According to r2SCAN+rVV10, BaZrO₃ (perovskite) ((001) film at +3% biaxial strain, space group Ima2, pseudocubic axes a ≤ b) (remark: this method missed its lab check; functionals disagree on how polar it is; the cell is polar, so this may be a frozen ferroelectric's response; its symmetry isn't settled; r2SCAN+rVV10 missed a lab check of how strain shifts anatase's soft mode) has a soft phonon frequency for polarization along a of 31 cm⁻¹, a polar soft-mode frequency ωSM along b of 31 cm⁻¹, a frequency of the c-polarised soft phonon of 103 cm⁻¹, a fraction of the a-axis ionic permittivity due to the soft mode of 0.72, a soft-mode fraction of the ionic dielectric constant along b of 0.72 and a soft-mode fraction of the ionic dielectric tensor component ε_ion,cc of 0.46. At the r2SCAN+rVV10 level, the reaction HfCp2Cl2 → Hf(C5H5)2Cl* + Cl* (HfCp2Cl2 = dichlorobis(cyclopentadienyl)hafnium) on bare Pt(111) (1.07 nm² cell) (remark: its electronic state is in doubt; the saddle covers only part of the step; the saddle may be that of another motion) shows a Bader charge of the reacting Pt atom at the transition state of -0.05 e, a Bader charge of the reacting Hf atom at the transition state of 2.16 e and a Bader charge of the reacting Cl atom at the transition state of -0.44 e. At the DD-r2SCAN + one-dimensional multiphonon theory with HSE06 coupling level, Si replacing N in gallium nitride (net magnetization 2 μB (q = +1), 1 μB (q = 0)) (remark: one charge is never the lowest (negative U); the same atoms are lower as another defect; from an extrapolated curve; such values missed their lab check badly, and real capture can be far faster) shows a direct nonradiative multiphonon hole capture cross section at T = 300 K, initial charge state 0 of 3.8e-18 cm². According to RPBE on rescaled rev-vdW-DF2 geometries, As-substituted PtSi(011) (Si-terminated, one Si → As, site depth 1.9 Å) (shortest axis b, longest axis c) (remark: the same calculation in rev-vdW-DF2 missed its lab check on pure metals; metastable, as the impurity lies lower away from the site) has an As-on-Si defect formation energy E_f (chemical potentials: gas-phase AsH₃ − 3/2 H₂ for As, elemental solid for Si) of 0.69 eV and a solute segregation energy (zero at the corresponding site 5.1 Å deep, negative where this site is more stable) of -0.10 eV. At the r2SCAN+rVV10 level, a neutral P atom on N's site in pristine AlN(112̄0) (1.07 nm² surface cell) (remark: charges from the smooth valence density) shows a Bader charge of the P atom (in the top atomic layer) of -2.10 e, a Bader charge of the P atom (in the second atomic layer) of -2.24 e, a Bader charge of the P atom (in the third atomic layer) of -2.28 e, a Bader charge of the P atom (in the fourth atomic layer) of -2.27 e and a Bader charge of the P atom (in the fifth atomic layer) of -2.27 e. At the DFT-r2SCAN level, an O atom (of a hydroxyl; neighbours Zn at 1.91 Å (which has 4 O), Zn at 2.03 Å (4 O), In at 2.28 Å (6 O); H at 1.017 Å; 1.02 Å from the defect) at interstitial H (charge -1; as a hydroxyl; nearest metals Zn at 2.4 Å, In at 2.5 Å, Zn at 2.7 Å, Zn at 2.7 Å and In at 2.9 Å) in amorphous oxide with a metal composition of In:Ga:Zn = 2:1:2 (remark: such values missed their lab check; a learned potential made the glass; metals trap two of the electrons, and in HSE06 such forms are almost never as stable as charge +1; includes a lasting rearrangement of the glass) shows a ¹⁷O quadrupole coupling constant (C_Q) of -4.50 MHz and a quadrupolar asymmetry parameter ηQ of 0.86. At the r2SCAN-D4/SMD//B3LYP-D4 level, the aqueous cleavage of the Si-Si bond of Si(SiH3)2(OH)-SiH3 (a cluster model of silicon) by H3PO4 (3 further explicit waters, etchant at 1 mol/L, direct path with no adduct) (remark: this method missed its lab check; the change with temperature is unreliable) shows a log10 k (Eyring, per bond, k in s⁻¹, 80 °C, 1 M etchant) of -6.4 and a log10 k (Eyring, per bond, k in s⁻¹, 160 °C, 1 M etchant) of -4.9. At the r2SCAN + Landauer transport level, the fcc Ir(111)/Ir(111) interface with 6.9 × 10¹⁴ N atoms/cm² between the two sides (layers listed bottom to top, parallel close-packed rows, the two electrodes aligned) (remark: this method missed its lab check on sharp joins of pure metals; an idealized interface) shows a resistance-area product of 0.643 fΩ m², an electron reflection coefficient R (mean) of 54.9 % and a Landauer–Büttiker conductance per unit area of 0.8543 ×10¹⁵ S/m². According to B2GP-PLYP-D3(BJ)//ωB97X-D3(BJ), the dissociative (e,2e) reaction of gas-phase CO yielding C⁺ and atomic O (remark: not checked against measurements) has a thermochemical threshold at 0 K of 22.26 eV. At the ωB97M-V/SMD//B3LYP-D4 with no outer waters level, [VO(C₃H₂O₄)(OH)(H₂O)₂]⁰(aq) (distorted octahedral, singlet, ligand bound by 2 carboxyl O; ligand, in any protonation state: malonate) shows a q_IAO(V) of 1.50 e, an intrinsic atomic orbital charge on the malonate ligand of -1.14 e, an IAO atomic charge of the oxido ligand of -0.38 e, a hydroxide ligand IAO charge of -0.27 e, an average H2O ligand charge (IAO) of 0.15 e and an intrinsic atomic orbital (IAO) charge of the most positive hydrogen of 0.446 e. According to r2SCAN+rVV10, Pca2₁ HfO₂ with In on 6.25% and Ta on 6.25% of the cation sites (zero stress, single Hf₂₈In₂Ta₂O₆₄ SQS, homogeneous polarization switching via the tetragonal phase) (remark: this method missed its lab check; real films switch at far lower fields) has an intrinsic Ec from the steepest slope of the path (forward) of 17.9 MV/cm and a theoretical intrinsic coercivity from the steepest slope of the polarization-reversal path, backward of 17.9 MV/cm. At the RPBE//r2SCAN+rVV10 level, the reaction GeH3CH3(g) → GeH2CH3* + H* (dissociative adsorption) at the two atoms of one dimer (bare Si and bare Si) on H/Si(001)-(2×1), H-covered everywhere but the reaction site (surface cell area 2.36 nm²) (remark: not checked against measurements) shows a ΔE_ads before reaction (negative if bound) of -0.03 eV and an energy change on going from the separated reactants to the product of -1.84 eV. At the DFT (LDA) level, a 5-layer stack of BN in Ab Bc Cb Bc Ab stacking (stacking sequence read from the bottom up, capital letters denote anions) (remark: not checked against measurements) shows a vertical distance between the adjacent surface atomic planes of layers 1 and 2, counted from the bottom of 3.229 angstrom, a vertical distance between the adjacent surface atomic planes of layers 2 and 3, counted from the bottom of 3.254 angstrom, a vertical distance between the adjacent surface atomic planes of layers 3 and 4, counted from the bottom of 3.254 angstrom and a vertical distance between the adjacent surface atomic planes of layers 4 and 5, counted from the bottom of 3.229 angstrom. At the optB88-vdW//rev-vdW-DF2 level, Ni(EtCp)2 adsorbed on Ni(111) (remark: the same calculation in rev-vdW-DF2 missed its lab check) shows a binding energy to the surface (negative if bound) of -2.01 eV and a formation energy E_f with respect to solid nickel and gaseous CH₄ and H₂ of 13.04 eV. According to HISS, a vacancy on the O sublattice in A-type lanthanum oxide (O site, CN = 6 (La), d_avg = 2.73 Å, M = 0 μB (q = +2), 1 μB (q = +1), metastable at q = +2) (remark: such values missed their lab check) has a vertical emission energy for radiative electron capture at charge state +2 of 1.24 eV and a vertical absorption energy for exciting an electron from the defect at charge +1 to the conduction band of 3.21 eV. At the r2SCAN+rVV10 level, a 2-atom Cu cluster on bare InP(110) (unreacted with the surface) (remark: this method missed its lab check; rests on an intact structure that is metastable against reacting with the surface) shows an energy of the heaped or upright form less the flat-lying form of 0.94 eV.